RbNH2SO3 (Pbca, no. 61) was studied in r2SCAN, where its mean phonon frequency (Rb) equals 77 cm-1, its mean phonon frequency (N) equals 609 cm-1, its mean phonon frequency (H) equals 1735 cm-1, its mean phonon frequency (S) equals 658 cm-1 and its mean phonon frequency (O) equals 482 cm-1.